DFT results

| crystal | space group | system | theory | result |
|---|---|---|---|---|
| Si4Se3 | R-3 | - | r²SCAN+rVV10 | calculated Kane energy of the transition across the least direct gap 0.48 eV; calculated height of the onset of absorption above the band gap 0.32 eV |
| Sr3SnCl8 | I4/mmm | - | r²SCAN+rVV10 | calculated Kane energy of the transition across the least direct gap 2.24 eV |
| LiSrN | P4/nmm | gap: HSE06, wavelength: 589, thickness: 500 | r²SCAN+rVV10 | calculated Kane energy of the transition across the least direct gap 1.81 eV |
| ordered Ba2SbI0.5Cl0.5 | R-3m | - | r²SCAN+rVV10 | calculated Kane energy of the transition across the least direct gap 0.62 eV |
| Sn3O2F2 | P-421c | - | r2SCAN | calculated Kane energy of the transition across the least direct gap 0.13 eV |
| NbI5Cl6 | P-1 | - | r²SCAN+rVV10 | calculated Kane energy of the transition across the least direct gap 0.48 eV |
| LiB3 | I-4m2 | - | r2SCAN | calculated Kane energy of the transition across the least direct gap 0.12 eV; calculated height of the onset of absorption above the band gap 0.15 eV |
| Ga2Te3 | Cc | - | r2SCAN | calculated Kane energy of the transition across the least direct gap 2.78 eV |
| tetragonal BaO2 | I4/mmm | gap: HSE06, wavelength: 589, thickness: 500 | r²SCAN+rVV10 | calculated Kane energy of the transition across the least direct gap 0.00 eV |
| CdInGaTe4 | I-4 | - | r²SCAN+rVV10 | calculated Kane energy of the transition across the least direct gap 7.53 eV; calculated height of the onset of absorption above the band gap 0.07 eV |
| RbCu2TaS4 | Pma2 | - | r2SCAN | calculated Kane energy of the transition across the least direct gap 0.00 eV |
| chalcopyrite CaGeN2 | - | - | r2SCAN | calculated Kane energy of the transition across the least direct gap 3.17 eV |